Computed values

formula, symmetry, case, method, bulk modulus [GPa]
K2NaRhF6, Fm-3m, -, CHGNet 0.3.0 (machine-learned potential), 42
sinoite (Si₂N₂O), -, at 8 GPa, DFT-PBEsol, 98
ordered Sc₀.₅In₀.₅N, R3̄m, -, DFT-PBEsol, 196
In₂ScN₃, P3̄m1, -, MACE-MPA-0 (machine-learned potential), 163